Simulation summary

Formula	Space group	Case	Method	Remark	Result
rutile tin dioxide	P4₂/mnm, No. 136	Al substituting for Sn, minimum-energy configuration at every charge state	hybrid DFT (HSE06)	the supercell may bias an open shell's anisotropy; not checked against measurements	sensitivity of the defect formation energy to biaxial tensile strain in the (001) plane, charge state +1, electron chemical potential at the VBM 60 meV/%; dE_f/dε for uniaxial stress ∥ [100] (ε > 0 in tension, q = +1, EF = E_VBM, min. over orientations) 9 meV/%; max. dE_f/dε over orientations (uniaxial stress ∥ [100], tensile ε > 0, q = +1, EF = E_VBM) 16 meV/%
cubic Al₃Lu	Pm3̄m, No. 221	interstitial Lu, non-split, open-site interstitial, lowest E_f of those found	RPBE + dilute-defect thermodynamics with r2SCAN vibrations	not checked against measurements	lg cd at thermal equilibrium, 400 °C, stoichiometric material, cd per lattice site -19.7; log10 of the equilibrium defect site fraction (per lattice site) at 400 °C, 0.2 at.% Al excess -25.0; log10 of the equilibrium defect site fraction (per lattice site) at 400 °C, 0.2 at.% Lu excess -12.7
dissociation of adsorbed cyclo[C(CH₂CH₃)(SiCl)CHCHCHCH] into adsorbed EtCp and SiCl on the Ni-terminated δ-Ni₂Si(100) surface (lattice parameters b < a < c)	-	-	rev-vdW-DF2	this method missed its lab check; a lower path, on which other bonds change too, may exist	energy barrier for the surface reaction from the adsorbed initial state 0.90 eV
organosilicate glass (SiCOH) with 25% of the bridging O atoms replaced by CH₂ (Si₃₂C₁₆O₄₈H₃₂ supercell)	-	one H2 molecule, site of lowest insertion energy in one supercell, nearest atom of the unperturbed glass 2.77 Å from its center, tightest contact H–H 2.72 Å	PBE0-D3(BJ) on r2SCAN+rVV10 geometries	not checked against measurements; the glass is a bond-switching model	insertion energy (from the gas phase, negative when bound) -0.15 eV
gas-phase DI channel e⁻ + CFBr₂ → 2e⁻ + CBr₂⁺ + F	-	-	PBE0-D3(BJ)//ωB97X-D3(BJ)	not checked against measurements	thermochemical reaction threshold ΔE(0 K) 13.00 eV
otherwise clean Ge₀.₈₇₅Sn₀.₁₂₅(001)-(2×1) coherently strained to Ge (−1.9% strain)	-	reaction Cl* + H* → HCl(g) (recombinative desorption) at the two atoms of one dimer (Ge-Cl and Ge-H), 2.56 nm² simulation cell	r2SCAN+rVV10	not checked against measurements; one random arrangement of the alloy	energy change of reaction, final state = separated products 1.89 eV; reaction energy to the adsorbed products, before desorption 1.60 eV; E_des (product) 0.30 eV
α-quartz silica	-	F-N pair (Fᵢ–N_O), minimum-energy configuration at every charge state	hybrid DFT (HSE06)	not checked against measurements	relaxation volume ΔV_rel of the +1 charge state, Fermi energy at the valence band edge 8.6 Å³; relaxation volume of the defect with charge +1, electron chemical potential at the CBM 25.5 Å³
SiF₂CH₃(a) → CH₃(a) + SiF₂(a), CoSi(100), Co/Si termination	-	-	harmonic transition-state theory on r2SCAN+rVV10//rev-vdW-DF2	the same calculation in rev-vdW-DF2 missed its lab check on barriers; the slab's lower magnetic state isn't used	log₁₀ of the forward rate constant kf (s⁻¹) at 200 °C 5.2; log₁₀ of the forward rate constant kf (s⁻¹) at 300 °C 6.5; log₁₀ of the forward rate constant kf (s⁻¹) at 400 °C 7.3; 300 °C reverse rate constant per site at unit coverages, log10(k/s⁻¹) 8.6